## clean α-quartz SiO₂(0001), its surface capped by siloxane (Si-O-Si) bridges, band of the umbrella of CH3 bonded to N (mixed with the antisymmetric deformation of CH3 bonded to N; 2 modes per cell) at the reacting site after the step SiMe3(NMe2) → SiMe3* + NMe2*, 1.4 nm² cell
GGA-PBEsol results
remark: not checked against measurements; the product may have lower forms
infrared intensity per cell for polarization perpendicular to the surface: 0.2 km/mol